Computed values

* α-cristobalite SiO2(101) with 4.9 single silanols per nm², reaction O-Cu(dmap)* + H2 → O-CuH* + Hdmap (co-reactant's ligand exchange; following O-H* + Cu(dmap)2 → O-Cu(dmap)* + Hdmap; the grafted Cu is bonded to one O and one OH of the surface; dmap = 1-dimethylamino-2-propoxo), 1.63 nm² cell: r²SCAN+rVV10 (remark: this method missed its lab check on barriers; the reference surface relaxed to a lower form) activation energy with respect to the adsorbed reactant 1.20 eV, apparent activation energy (TS relative to the separated reactants) 1.14 eV, ΔE‡_rev (adsorbed products) 0.75 eV, overall activation energy, largest rise from any state to a later one, with desorption included 2.06 eV